crystal; space group; method; G [GPa]; Young's modulus [GPa]
MgS4ScTi; Pm, monoclinic; r2SCAN meta-GGA; 28; 76
Fe2O9W2; Cmc21, orthorhombic; r2SCAN+U; 35; 81
La3PbRu; P63/mmc, hexagonal; r2SCAN meta-GGA; 24; 62
N7Zr6; Cmcm, orthorhombic; r2SCAN meta-GGA; 132.5; 336
Ge2Sb; R-3m, rhombohedral; r2SCAN meta-GGA; 20; 47
Ba4Be4Si19; P-43n, cubic; r2SCAN meta-GGA; 62; 147
AcFeO6ReSr; P4/mmm, tetragonal; r2SCAN+U; 89; 229
FeMnSi; Pnma, orthorhombic; r2SCAN meta-GGA; 83; 214
Ba3Fe2Ge2O5Sc2; I4/mmm, tetragonal; r2SCAN meta-GGA; 43; 109
S2Sc2Se; C2/m, monoclinic; r2SCAN meta-GGA; 40; 99
LaThMo2O7; Imma; r2SCAN+U; 85; 222
Ruddlesden-Popper O4Sr2Zr; I4/mmm, tetragonal; r2SCAN meta-GGA; 73; 184
MnV3O6; P1; r2SCAN+U; 78; 208
AgK4S2Te; C2, monoclinic; r2SCAN meta-GGA; 7; 17
CFeHfV; I4mm, tetragonal; r2SCAN meta-GGA; 124; 300
Cu2O2Zn; P212121, orthorhombic; r2SCAN+rVV10; 18; 46
BeLiN8Sc5V2; P3m1, trigonal; r2SCAN meta-GGA; 156; 378
Fe3IrO6; Ia-3, cubic; r2SCAN meta-GGA; 66; 181
Fe3Cr2O6; P-1; r2SCAN+U; 77; 196
FNSi; Pca21, orthorhombic; r2SCAN meta-GGA; 42; 99
CoPdScSn; P4/nmm, tetragonal; DFT (PBEsol); 54; 145
C2ReW; P-6m2, hexagonal; r2SCAN meta-GGA; 291; 709
Mg2AlNbO6; R3; r2SCAN meta-GGA; 94; 240
CuFe3O6; Ia-3; r2SCAN+U; 78; 207